Computed values

Rh₂In₂Sn, (101̄0)-oriented film, around 8 Å in thickness, indices relative to the ordered structure's axes, outermost In exchanged for Pb by SOGGA -> calculated bandgap energy 0.0 eV